DFT results

2H-CuScO2 (P6_3/mmc)
functional: r2SCAN's harmonic phonons, and in part a learned potential's expansion of a structure that it relaxed and DFT didn't
zero-point shift of the gap, with r2SCAN's phonons: -291 meV
shift of the gap at 300 K from the static crystal's, with r2SCAN's phonons: -373 meV
change of the gap with temperature near 300 K, with r2SCAN's phonons: -0.416 meV/K

zinc-blende GeSi (F-43m)
functional: r2SCAN's harmonic phonons, and in part a learned potential's expansion of a structure that it relaxed and DFT didn't
zero-point shift of the gap, with r2SCAN's phonons: -47 meV
shift of the gap at 300 K from the static crystal's, with r2SCAN's phonons: -96 meV
change of the gap with temperature near 300 K, with r2SCAN's phonons: -0.247 meV/K

Sr2PbZrO6 (P2_1/c)
functional: r2SCAN's harmonic phonons, and in part a learned potential's expansion of a structure that it relaxed and DFT didn't
zero-point shift of the gap, with r2SCAN's phonons: -468 meV
shift of the gap at 300 K from the static crystal's, with r2SCAN's phonons: -610 meV
signed slope of the gap against temperature near 300 K: -0.849 meV/K

Sr2BiScO6 (P2_1/c)
functional: r2SCAN's harmonic phonons, and in part a learned potential's expansion of a structure that it relaxed and DFT didn't
zero-point shift of the gap, with r2SCAN's phonons: -622 meV
shift of the gap at 300 K from the static crystal's, with r2SCAN's phonons: -775 meV
signed slope of the gap against temperature near 300 K: -0.952 meV/K